compound, space group, case, theory, result
disilicon dinitride oxide, -, "recoiling N atom, sinoite-type, a > b > c, coordinated by 3 Si, 200-atom cell, T = 0 K, initial velocity along [-0.17 1 -0.64], 54° from a bond vector toward a neighbor, aimed to miss the Si atom 1.0 Å ahead by 1.4 Å, one run at a recoil energy of 17.2 eV", r2SCAN molecular dynamics, recoil atom kinetic energy after 27.66 fs 1.59 eV; recoil atom kinetic energy after 39.22 fs 0.76 eV; recoil atom kinetic energy after 58.4 fs 0.25 eV; recoil atom kinetic energy after 86.47 fs 0.40 eV; recoil atom kinetic energy after 132.08 fs 0.03 eV; recoil atom kinetic energy after 195.24 fs 0.14 eV
silicon carbide, "P63mc, No. 186", "recoiling C atom, one simulation of a 67.5 eV primary knock-on atom with 4 bonds to Si on one of the crystallographically distinct 4H sites, supercell of 192 atoms at 0 K, launched in the [0.01 0.04 -0.05 1] direction, 69° from head-on to a bonded atom, along a line missing the silicon atom 3.1 Å ahead by 0.1 Å", r2SCAN molecular dynamics, recoil atom kinetic energy after 24.01 fs 11.49 eV; recoil atom kinetic energy after 35.81 fs 5.82 eV; recoil atom kinetic energy after 53.39 fs 1.51 eV; recoil atom kinetic energy after 80.73 fs 0.83 eV; recoil atom kinetic energy after 121 fs 0.54 eV; recoil atom kinetic energy after 181.81 fs 0.63 eV